DFT results

trimethylgallium adsorbed on clean NiAl(110), coverage 1.08 per nm², reacted: split into GaC2H6 (on Ni) and CH3 (on Al and Ni), 1 Ga-C bond opened | vdW-DF2 | closest bonding distance of adsorbate Ga to surface Ni 2.45 Å
GaEt3 adsorbed on bare NiSi(010), in the setting Pnma, whose b is the shortest axis, coverage 0.89 per nm², intact | r2SCAN+rVV10 (remark: partly dissociated, with a bond stretched by over 18%; the thin slab distorts; the surface is metastable, as it has a lower form; at best metastable, as a reacted form is lower in r2SCAN+rVV10) | closest bonding distance of adsorbate Ga to surface Ni 2.45 Å | closest bonding distance of adsorbate C to surface Ni 2.09 Å | largest change in Ga-C bond length on adsorption 0.372 Å | largest change in C-H bond length on adsorption 0.016 Å